| crystal | system | method | remark | Fermi level above the 4H-SiC VBM at which charge states +1 and 0 have equal formation energy [eV] |
|---|---|---|---|---|
| C dangling bond (backed by three Si) near the interface of nitrided SiO2 on 4H-SiC(11-20) | 0.8 Å into the 4H-SiC from interface 1 | HISS | one site in one model; one charge is only metastable; the same calculation in HSE06 failed its lab check | -0.36 |